WC gives ReMoSe₄ (P6̄m2, No. 187) a net spin moment of 0.00 μB per atom.

LDA predicts that SnPb (R3̄m, No. 166) (biaxially strained by +1.5% in the (101̄0) plane) (remark: without LO-TO splitting) has a highest optical phonon frequency at Γ of 92 cm⁻¹.